AlN (space group P63mc), ordered alloy with S on 1 of 8 N sites, wurtzite structure, neutral Al8N7S cell of symmetry P3m1, in shear on (10-10) along [-12-10], other stresses relaxed | r2SCAN meta-GGA (remark: run without spin, though a magnetic state lies lower at the highest stress) | length of the most stretched Al–N bond at 17.5% shear strain: 1.950 angstrom | length of the most stretched Al–N bond at 21% shear strain: 1.971 angstrom | length of the most stretched Al–N bond at 22.8% shear strain: 1.984 angstrom | length of the most stretched Al–N bond at 24.5% shear strain: 2.000 angstrom | length of the most stretched Al–N bond at 28% shear strain: 2.033 angstrom